Simulation summary

When orthorhombic Nb6Mo5W (Imm2, orthorhombic) is calculated with DFT (r2SCAN), the mean distance from Mo to its 8 nearest neighbours is 2.786 Å.